First-principles data

HISS predicts that TaNa2FrO4 [I-42m] (remark: without LO-TO splitting) has a highest Γ-point phonon frequency of 869 cm⁻¹.
HSE predicts that Ga4Pt2ZrHf [Amm2] (at 16 GPa) (remark: without LO-TO splitting) has a highest Γ-point phonon frequency of 294 cm⁻¹.
PET-OMat-S (machine-learned potential) gives ZnRhTi [P4mm] (remark: without LO-TO splitting) a highest Γ-point phonon frequency of 272 cm⁻¹.
GGA-PBEsol predicts that Cr2MnMo3V6 [Cmmm] (+1.2% uniaxial strain along [010]) (remark: without LO-TO splitting) has a highest Γ-point phonon frequency of 338 cm⁻¹.
PET-OMat-S (machine-learned potential) gives TiAl3-type Pd3In [I4/mmm] (at 2.5 GPa) (remark: without LO-TO splitting) a highest Γ-point phonon frequency of 199 cm⁻¹.
r²SCAN predicts that Al3Cu4Mo [P4/mmm] (remark: without LO-TO splitting) has a highest Γ-point phonon frequency of 365 cm⁻¹.
GGA-PBEsol gives In5NP4 [I-4] (remark: without LO-TO splitting) a highest Γ-point phonon frequency of 479 cm⁻¹.
r2SCAN+rVV10 predicts that PtSn2Mo2S10 [P-3m1] (remark: without LO-TO splitting) has a highest Γ-point phonon frequency of 396 cm⁻¹.
r²SCAN gives Zn3CdS3Te [P3m1] (at 0.5 GPa) (remark: without LO-TO splitting) a highest Γ-point phonon frequency of 336 cm⁻¹.
r²SCAN predicts that AuCa2 [Cmce] (+1% uniaxial strain along [100]) (remark: without LO-TO splitting) has a highest Γ-point phonon frequency of 176 cm⁻¹.
r²SCAN predicts that SnZnCu2Se3Te [Cm] (+1.2% biaxial strain in the (001) plane) (remark: without LO-TO splitting) has a highest Γ-point phonon frequency of 216 cm⁻¹.
PBEsol+D3 gives chalcopyrite-type zinc tin antimonide (+1.5% biaxial strain in the (110) plane) (remark: without LO-TO splitting) a highest Γ-point phonon frequency of 218 cm⁻¹.
PET-OMat-S (machine-learned potential) gives MgYAgCu [F-43m] (remark: without LO-TO splitting) a highest Γ-point phonon frequency of 206 cm⁻¹.
CHGNet 0.3.0 (machine-learned potential) gives W2AuPd3 [Pmm2] (+2.4% uniaxial strain along [001]) (remark: without LO-TO splitting) a highest Γ-point phonon frequency of 161 cm⁻¹.
GGA-PBEsol gives Ga4N3Sb [P3m1] (remark: without LO-TO splitting) a highest Γ-point phonon frequency of 683 cm⁻¹.
PET-OMat-S (machine-learned potential) gives Nb2SrBaO6 [Fm-3m] (at 10 GPa) (remark: without LO-TO splitting) a highest Γ-point phonon frequency of 822 cm⁻¹.
MACE-MPA-0 (machine-learned potential) gives Ga2Fe2La [I4/mmm] (remark: without LO-TO splitting) a highest Γ-point phonon frequency of 196 cm⁻¹.
r²SCAN predicts that NiPtSn2 [P-3m1] (remark: without LO-TO splitting) has a highest Γ-point phonon frequency of 237 cm⁻¹.
HSE06+D3(BJ) gives LaBr2 [R3m] (+2.4% biaxial strain in the (0001) plane) (remark: without LO-TO splitting) a highest Γ-point phonon frequency of 183 cm⁻¹.
SevenNet-l3i5 (machine-learned potential) predicts that AlGaNP [P3m1] (remark: without LO-TO splitting) has a highest Γ-point phonon frequency of 661 cm⁻¹.
r²SCAN predicts that Ga5N2As3 [Imm2] (on the lattice of Ga5N2P3) (remark: without LO-TO splitting) has a highest Γ-point phonon frequency of 605 cm⁻¹.
GGA-PBEsol predicts that InZr4AgC2 [P-6m2] (remark: without LO-TO splitting) has a highest Γ-point phonon frequency of 575 cm⁻¹.
HSE06+D3 predicts that InCl2Br [C2/m] (+1.5% shear strain between [010] and [001]) (remark: without LO-TO splitting) has a highest Γ-point phonon frequency of 280 cm⁻¹.
HSE gives MoB2 (molybdenum diboride) [P6_3/mmc] (remark: without LO-TO splitting) a highest Γ-point phonon frequency of 930 cm⁻¹.
HISS gives CdPb3SeTe3 [Amm2] (remark: without LO-TO splitting) a highest Γ-point phonon frequency of 142 cm⁻¹.
PET-OMAD-S (machine-learned potential) gives Al4CdN4Te [R3m] (remark: without LO-TO splitting) a highest Γ-point phonon frequency of 730 cm⁻¹.
r²SCAN predicts that Ba2GeTe4 [P2_1/m] (remark: without LO-TO splitting) has a highest Γ-point phonon frequency of 233 cm⁻¹.
GGA-PBEsol gives Sn2GeSi9 [P3m1] (+2.4% uniaxial strain along [0001]) (remark: without LO-TO splitting) a highest Γ-point phonon frequency of 465 cm⁻¹.
PET-MAD-S 1.6 (machine-learned potential) predicts that AgRhPdZn [F-43m] (remark: without LO-TO splitting) has a highest Γ-point phonon frequency of 204 cm⁻¹.
GGA-PBEsol gives TiZr4HfN6 [P4mm] (remark: without LO-TO splitting) a highest Γ-point phonon frequency of 627 cm⁻¹.
r²SCAN gives RbNbO3 [R3m] (remark: without LO-TO splitting) a highest Γ-point phonon frequency of 609 cm⁻¹.
HSE predicts that GaZnHfMg [Pmmm] (remark: without LO-TO splitting) has a highest Γ-point phonon frequency of 296 cm⁻¹.